DFT results

| Crystal | Symmetry | Case | Functional | Remark | Isotropic ²⁹Si hyperfine parameter A_iso [MHz] | Axial component b of the ²⁹Si hyperfine tensor (A∥ = a + 2b) [MHz] |
|---|---|---|---|---|---|---|
| diamond cubic elemental silicon | Fd-3m, #227 | substitutional scandium, charge 0, spin 1/2, about Cs symmetry, nucleus: Si with 4 Si at 2.35 to 2.36 Å, 7.19 Å from the atom with the most spin | DD-PBE0 on HSE06 geometries | sensitive to the k-mesh; the isotropic part lacks core polarization | -3.40 | -1.26 |